DFT results

ReSbSiO8 in C2221 by r2SCAN+rVV10 → total magnetic moment per atom 0.00 Bohr magnetons per atom
lithium platinum iridium telluride Li9Pt2Ir8Te20 in P-3m1 by r2SCAN+rVV10 → modulus of rigidity 35 GPa, Young modulus 88 GPa
hafnium niobium sulfide HfNb3S2 in P4mm by r2SCAN+rVV10 → calculated band gap Eg 0.00 eV
aluminum chromium oxide Al2Cr3O12 in P21/c by DFT-r2SCAN → modulus of rigidity 43 GPa, Young modulus 93 GPa
LiAl2TaW2N6 in Cmcm by DFT-r2SCAN → modulus of rigidity 231 GPa, Young modulus 551 GPa
Ti4Sb2S11 in P-1 by the study of doping limits (r2SCAN+rVV10, against HSE06's band edges) → E_CBM − E_pin for n-type doping -0.66 eV
titanium tantalum carbide Ti4TaC5 in I4/m, (001) face by DFT-r2SCAN → molecular NH3 adsorption energy (DFT, r2SCAN) -0.89 eV
CsLuAu2Sb2 in P63/mmc by DFT-PBEsol → modulus of rigidity 17 GPa, Young modulus 46 GPa
hafnium tantalum gallium carbide Hf2Ta2GaC3 in P63/mmc by DFT-r2SCAN → formation energy -0.84 eV atom⁻¹
ZrV17B36 in P6/mmm by DFT-r2SCAN → cell volume per atom 7.9 A^3/atom
NaGdZn6V16O48 in C2 by DFT-r2SCAN → formation energy -2.42 eV atom⁻¹
BPS4 in P21 by r2SCAN+rVV10 → total magnetic moment per atom 0.00 Bohr magnetons per atom
Ge3Ir2S3 in R-3, (10-11) surface by DFT-r2SCAN (remark: may be polar) → surface energy γ 1.19 J/m2
intermetallic MnCoNi3Pt4 in Cm by DFT-r2SCAN → formation energy -0.18 eV atom⁻¹
niobium carbide Nb2C in P-3m1 by r2SCAN+rVV10 → total magnetic moment per atom 0.00 Bohr magnetons per atom
titanium germanide Ti5Ge4 in P41212 by DFT-r2SCAN → cell volume per atom 16.0 A^3/atom